Simulation summary

According to r²SCAN, InGe3N5 (space group #14) has a formation energy from the elements of -0.10 eV/atom.
At the r²SCAN level, MnRhZnSn (space group #119) shows a highest magnetic moment on any atom of 3.92 μ_B, a volume magnetization μ0M of 0.76 T, a magnitude of the spin polarization at the Fermi level of 3 % and a min(E_non-FM) − EFM of 29.2 meV per magnetic atom.
At the r²SCAN level, Ta3N2 (space group #194) shows a formation energy from the elements of -0.99 eV/atom.
At the r²SCAN level, ScFeGa3 (space group #221) (remark: the magnetic order is undecided) shows a magnetic moment per atom of 0.12 μ_B/atom.